First-principles data

According to HSE06 on r2SCAN+rVV10 geometries, anatase TiO2 with 2 Er for Ti and 1 O vacancy in 8 formula units (lowest arrangement found, stress-free, space group P1) (remark: not checked against measurements; the anatase cell is probably only metastable; the anatase cell is partly reconstructed; 4f levels left out) has a calculated band gap of 4.51 eV. According to r2SCAN, gadolinium-doped tetragonal HfO2 (space group P42/nmc) with Gd on 12.5% of its cation sites and compensating vacancies on 3.12% of its O sites (stress-free, one quasi-random Hf28Gd4O62 cell) (remark: not checked against measurements; the tetragonal cell is distorted, and is tetragonal only on average; 4f levels left out) has a calculated band gap (counting any defect levels) of 4.75 eV.